Calculated properties

Formula  Case  Method  Remark  log10 of the relative uptake rate on Mo(110) versus Si$_3$N$_4$ at 150 °C
Mo(110) (bare) against a-Si$_3$N$_4$ terminated by NH$_2$ at 4.3 per nm² and NH at 4.3 per nm²  initial uptake of bis(acetylacetonato)dioxomolybdenum after the inhibitor acetic acid (100 Pa; a layer with a one-molecule gap in each cell wherever it stays), under 10 Pa of precursor  transition-state theory on r2SCAN+rVV10 (no better than guessing on published processes)  this method missed its lab check on sticking probabilities; first steps on ideal surfaces, not a film's selectivity; one patch of a glass that a learned potential made; the slab has a lower form; this approach missed its lab check on selectivity; uptake on Si3N4 may be too low  11.9